We ran HSE06 on Tl4CuAg3S4 in I-42m (remark: doubtful: it includes the strain energy of another functional's geometry) and found that its energy relative to the composition-weighted average of TlCuS and TlAgS in their P4/nmm forms is 15.14 meV atom⁻¹.